| Formula | Symmetry | Case | Theory | Remark | Work function [eV] |
|---|---|---|---|---|---|
| AgCu2Sn4 | - | (10-11)-cut slab, ~7 Å thick, indexed on the ordered crystal's axes, outermost Sn replaced by In | optPBE-vdW | - | 4.15 |
| TiIrGe | P-6m2 | (11-20) facet, 10.6 Å slab | optB88-vdW | - | 4.45 |
| Co2Pt | I4/mmm | (110) facet, 9.3 Å slab | PBEsol | - | 5.12 |
| TiAg2 | P6/mmm | (10-11) facet, 11.1 Å slab | HSE06 | - | 4.19 |
| CaIr2SiGe | P4/nmm | (100) facet, 8.3 Å slab | PBEsol | - | 4.20 |
| Mg4NbPd5 | P4/mmm | (101) surface, 8.7 Å film | r2SCAN | - | 3.80 |
| Sc2Ag3 | I4/mmm | (110) facet, 4.9 Å slab | LDA | - | 4.06 |
| CaIrInGa2Al | Pmma | (001) facet, 21.3 Å slab | r2SCAN+SOC | - | 3.22 |
| Sc5Co | C2/m | (100) facet, 5.1 Å slab | r2SCAN | - | 3.44 |
| Fe5Ir | Cmmm | (010) facet, 17.3 Å slab | PBEsol | - | 3.92 |
| Hf2NbTe6 | - | neutral Te vacancy (next to 1 Hf and 2 Nb) in a sheet, 27-atom cell | PBEsol | doubtful: the result may have an error that comes from the set-up or the analysis | 4.64 |
| Ba2AuCu | R3m | (11-20) facet, 9.1 Å slab | PBEsol | - | 2.64 |